{"compound": "Hf2VTe6", "space_group": "P-1", "system": "Fe substituting for V, 1 in 4", "method": "rVV10", "a-axis lattice constant [angstrom]": 3.913, "length of lattice vector b [angstrom]": 8.316, "c-axis lattice parameter [angstrom]": 9.044, "average bond length at the dopant site (6 nearest neighbors) [angstrom]": 2.724, "relative change in volume per atom [%]": -0.272}